Calculated properties

A neutral Mg-on-Ru antisite defect in MgRu2Ge2 (space group P4/mbm, no. 127) (30-atom cell, from the pure elements) was studied in HSE (remark: doubtful: it includes the strain energy of another functional's geometry), where its formation energy equals 1.26 eV.
Within HSE, a neutral interstitial F atom in cadmium ferrite (space group I41/amd, no. 141) (28-atom cell, from the pure elements) is found to have a formation energy of 0.38 eV.
Within GGA-PBEsol, a neutral Cu interstitial in RuCu3Al6 (space group P3m1) (40-atom cell, from the pure elements) is found to have a formation energy of -0.44 eV.
Within HSE, a neutral Al-site vacancy (site 1 of 3) in Sr2Zn3InAl4 (space group P-4m2, no. 115) (30-atom cell, from the pure elements) (remark: doubtful: it includes the strain energy of another functional's geometry) is found to have a formation energy of 1.48 eV.
A neutral Ge-site vacancy (site 6 of 6) in Ge6SiC (space group P1, no. 1) (32-atom cell, from the pure elements) was studied in PET-OMat-S (machine-learned potential), where its formation energy equals 0.98 eV.
A neutral H interstitial in Ta8W (space group I4/mmm) (27-atom cell, W-rich) was studied in HSE (remark: doubtful: it includes the strain energy of another functional's geometry), where its formation energy equals -0.62 eV.
Within r2SCAN+rVV10, a neutral Se-site vacancy (site 3 of 10) in Nb4WSe10 (space group Cm, no. 8) (45-atom cell, from the pure elements) is found to have a formation energy of 3.86 eV.
A neutral P-on-Ga antisite defect (site 2 of 2) in In2GaP3 (space group R3, no. 146) (24-atom cell, from the pure elements) was studied in r²SCAN, where its formation energy equals 2.98 eV.
Within LAK, a neutral In-on-Sc antisite defect (site 2 of 3) in ordered YSc1.5In0.5N3 (space group Pm, no. 6) (24-atom cell, from the pure elements) (remark: doubtful: it includes the strain energy of another functional's geometry) is found to have a formation energy of 4.29 eV.
Within MACE-MPA-0 (machine-learned potential), a neutral S-site vacancy in ordered ScTe0.5S0.5 (space group P63/mmc, no. 194) (32-atom cell, from the pure elements) is found to have a formation energy of 4.32 eV.
A neutral Cd-site vacancy (site 1 of 6) in Cd6S4SeTe (space group P3m1, no. 156) (36-atom cell, from the pure elements) was studied in SevenNet-l3i5+D3(BJ) (machine-learned potential), where its formation energy equals 3.08 eV.
A neutral Se-site vacancy in Rb5RhSeO2 (space group P4/mmm, no. 123) (36-atom cell, from the pure elements) was studied in GGA-PBEsol, where its formation energy equals 3.73 eV.
A neutral Ca interstitial in Ca4MgS5 (space group Immm) (30-atom cell, from the pure elements) was studied in optB88-vdW (remark: doubtful: it includes the strain energy of another functional's geometry), where its formation energy equals 2.30 eV.
A neutral O-site vacancy in lead(II) oxide (space group I4/m, no. 87) (24-atom cell, Pb-rich) was studied in rev-vdW-DF2, where its formation energy equals 0.87 eV.
Within DFT-LDA, a neutral Al-site vacancy in Mg5PdAl (space group P4/mmm, no. 123) (56-atom cell, from the pure elements) (remark: doubtful: it includes the strain energy of another functional's geometry) is found to have a formation energy of 0.84 eV.
A neutral Ni-site vacancy (site 2 of 3) in PtNi3 (space group Cmmm, no. 65) (32-atom cell, Ni-rich) was studied in PET-OMat-S (machine-learned potential), where its formation energy equals 1.36 eV.